r²SCAN+rVV10 predicts that the reaction Ti-O + H2O → Ti-OH + H-O of one molecule with one Ti-O bond in TiO2 (amorphous) (in the absence of the molecule, at one typical unreacted 1.92 Å bond, where the Ti to be attacked has 6 O ligands and the leaving O binds 3 Ti at 97° and 155° to that bond) (remark: a learned potential made the glass) has a Bader charge of the attacked Ti of 2.31 e and a Bader charge of the leaving O of -1.18 e.